Simulation summary

Formula & Space group & Theory & Highest plasma frequency [eV] & Ratio of the highest to the middle plasma frequency \\
\hline
C3 I9 Y8 & C2/m & r2SCAN+rVV10 & 2.72 & 7.1 \\
Pr$_{2}$Os$_{3}$Rh$_{3}$B$_{4}$ (praseodymium osmium rhodium boride) & P6/mmm & r2SCAN+rVV10 & 4.79 & 2.1 \\
Li5B4C6 & C2/m & r2SCAN+rVV10 & 4.06 & 1.1 \\
NiBi6I & C2/m & r2SCAN+rVV10 & 3.53 & 2.9 \\
Lu$_{4}$ReTe$_{2}$ (lutetium rhenium telluride) & R$\bar{3}$m & r2SCAN+rVV10 & 2.76 & 1.1 \\
Sb2 Si1 Ti5 & I4/mcm & r2SCAN+rVV10 & 3.27 & 1.7 \\
Rh$_{3}$PrSi$_{2}$ & Imma & r2SCAN+rVV10 & 3.77 & 1.6 \\
Zr3AuN & I4/mcm & r2SCAN+rVV10 & 3.09 & 1.2 \\
intermetallic Y$_{3}$Hg$_{5}$ & P$\bar{6}$2m & r2SCAN+rVV10 & 5.69 & 1.5 \\
MgIr$_{3}$B$_{4}$ (magnesium iridium boride) & P6$_{3}$/m & r2SCAN+rVV10 & 4.11 & 2.0 \\
BaMo$_{2}$As$_{2}$ (barium molybdenum arsenide) & Amm2 & r2SCAN+rVV10 & 2.17 & 2.8 \\
NdOs$_{2}$Ir$_{2}$B$_{4}$ (neodymium osmium iridium boride) & P$\bar{4}$ & r2SCAN+rVV10 & 3.78 & 3.1 \\
YHg2 & P6/mmm & r2SCAN+rVV10 & 6.65 & 1.5 \\
intermetallic Th$_{3}$Tl$_{5}$ & Cmcm & r2SCAN+rVV10 & 2.70 & 1.0 \\
intermetallic ThAl & Cmcm & r2SCAN+rVV10 & 4.70 & 1.5 \\
Th2Al & I4/mcm & r2SCAN+rVV10 & 4.92 & 1.4 \\